Simulation summary

[Sb(C₂H₃O₂)₂(OH)(H₂O)](aq), seesaw, singlet, ligand bound by 2 carboxyl O; ligand, in any protonation state: acetate / B3LYP-D4/C-PCM with no outer waters / shortest bond length from Sb to the ligand's carboxyl O 2.104 Å / longest bond length from Sb to the ligand's carboxyl O 2.131 Å / bond length from Sb to hydroxide 1.995 Å / bond length from Sb to water 2.569 Å